First-principles data

At the PBEsol level, C15 YCo2 (remark: without LO-TO splitting) shows a highest phonon wavenumber at q = 0 (without LO–TO splitting) of 252 cm⁻¹.
At the r²SCAN level, NbMoF6 in P4/mmm shows an electronic DOS in a window of about ±0.2 eV centered on the Fermi energy of 0.270 states/eV per atom, a spin polarization near EF of -100 % and a maximum local spin moment of 2.508 μB.
According to PBEsol+DMFT, FeCo3Pd in P1 (ordered variant in Cm) has a long-time d-shell moment in the paramagnet (maximum over sites) of 2.097 μB and a maximum instantaneous local moment of a d shell of 2.535 μB.
According to r²SCAN+rVV10, SnS2O8 in C2/m (at 2 GPa) has an a of 9.476 Å, a b of 5.947 Å, a lattice parameter c of 4.723 Å, a theoretical density of 3.963 g/cc, an average distance from each atom to its closest neighbor of 1.525 Å and a shortest O nearest-neighbour distance of 1.415 Å.
At the LDA level, Y2Ni2Ga3 in C2/m shows an electronic DOS in a window of about ±0.2 eV centered on the Fermi energy of 0.712 states/eV per atom.
At the r²SCAN+rVV10 level, HfNi4S4 in I-42m (+0.5% biaxial strain in the (110) plane) shows a theoretical energy gap of 0.00 eV.
According to PET-MAD-S 1.6 (machine-learned potential), Ta3TiC2Ge2 in P3m1 has a bulk elastic modulus of 178 GPa.
At the PBEsol level, MgScRhPt in F-43m (remark: without LO-TO splitting) shows a highest phonon wavenumber at q = 0 (without LO–TO splitting) of 303 cm⁻¹.
According to r²SCAN, TiTa2Ge6 in C222 (uniaxial strain ∥ [001]: +2.4%, transverse dimensions constant) has an average distance from each atom to its closest neighbor of 2.703 Å, a shortest Ge nearest-neighbour distance of 2.695 Å and a longest Ge–neighbour distance in the first coordination sphere of 2.907 Å.
At the MACE-MPA-0 (machine-learned potential) level, CuGeF4 in C2/c (at 3 GPa) shows a volume per atom of 13.2 A^3/atom.
According to HSE06, Nb3W3Mo2 in Cmm2 (uniaxial [100] strain of +2%) has an electronic DOS in a window of about ±0.2 eV centered on the Fermi energy of 0.501 states/eV per atom.
According to mBEEF, Ti3Nb3Ge2Si in P-62m has a formation energy from the elements of -0.62 eV/atom.
According to DD-RSH-CAM, HfTi2Pt4Sb4 in Ama2 has a theoretical energy gap of 1.12 eV.
At the PET-OMAD-S (machine-learned potential) level, Nb3TiSi2Sn2 in P3m1 shows a shear modulus (VRH average) of 54.72 GPa, a VRH-averaged elastic modulus E of 142.7 GPa, an elastic stiffness coefficient c11 of 157.7 GPa, an elastic stiffness coefficient c12 of 84.00 GPa, an elastic stiffness coefficient c13 of 112.0 GPa and an elastic stiffness coefficient c33 of 172.0 GPa.
At the BLYP level, gamma-Nb4N3 in I4/mmm shows an electronic DOS in a window of about ±0.2 eV centered on the Fermi energy of 0.406 states/eV per atom.
At the LDA level, Pb2HgS2Te in I-4m2 shows a theoretical energy gap of 0.35 eV.